First-principles data

MgCrRh$_{4}$Ga$_{2}$ (space group #123)
functional: HISS
density of states within about 0.4 eV of the Fermi level: 0.204 states/eV per atom
largest spin moment on one atom: 3.230 μB